Calculated properties

Q: What does GW (G0W0@PBE) give for ZrGeO4 (Cmmm)?
A: The calculated lowest direct bandgap is 2.994 eV.

Q: What does r2SCAN+rVV10 give for Sr₂NiO₃I (P4/nmm, no. 129)?
A: The formation energy per atom is -2.23 eV atom⁻¹.